Formula & Case & Method & Remark & C_Q (e²qQ/h) of ⁷¹Ga [MHz] \\
\hline
a-InGaZnO4 (low density, 5.24 g/cc) & Ga atom (bonded to 4 O; 3.09 Å from the defect) at an O vacancy holding two H (charge 0; as two H on metals; the missing O was bonded to 2 In and 2 Zn; nearest metals Zn at 2.1 Å, In at 2.2 Å, Zn at 2.6 Å, In at 3.2 Å and Ga at 3.4 Å) & LAK on r²SCAN geometries & such values missed their lab check; a learned potential made the glass; includes a lasting rearrangement of the glass & 14.9 \\